Calculated properties

At the r²SCAN level, Mg replacing Na (MgNa) (5-fold site) in triclinic MnNa2P2O7 in P-1, #2 (1/8 substitution) shows a net spin moment of the cell of 19 μB and a largest spin moment on one atom of 4.399 μB. According to PBEsol, Zn replacing Ir (ZnIr) in tetragonal CuAg3Co3Ir in P-4m2, #115 (1/4 substitution) has a density of states within about 0.4 eV of the Fermi level of 1.017 states/eV per atom, a spin polarisation near the Fermi level of -64.40 %, a net spin moment of the cell of 22.35 μB and a largest spin moment on one atom of 1.784 μB. According to SCAN, hexagonal Zr4C2SbAs in P-6m2, #187 has a density of states within about 0.4 eV of the Fermi level of 0.439 states/eV per atom. According to PBEsol, trigonal AlZr3CN in P-3m1, #164 has a density of states within about 0.4 eV of the Fermi level of 0.384 states/eV per atom.